Computed values

MAX-phase CGaMn$_2$ by r2SCAN → computed band gap 0.00 eV